* amorphous SiO2 with 4.1 OH per nm², carrying the product of O-H* + Ru(C6H6)(chd) → O-Ru(C6H6)(chd·H)*, reaction Ru(C6H6)(chd·H)* + H2 → RuH(C6H6)(chd·H)* + H* (with that H on an atom that held the fragment, and then RuC12H16 leaves to the gas), 1.45 nm² supercell, gas pressure 10 Pa: transition-state theory on rev-vdW-DF2//r²SCAN+rVV10 (remark: not checked against measurements; one patch of a glass that a learned potential made; the precursor's own reaction is doubtful; the reference surface relaxed to a lower form; the slab has a lower form; with estimated vibrations) E$_a$,des of the gaseous product at 250 °C (Arrhenius) 1.18 eV, log10 of the first-order rate constant for desorption of the gaseous product in s⁻¹ at 250 °C 7.8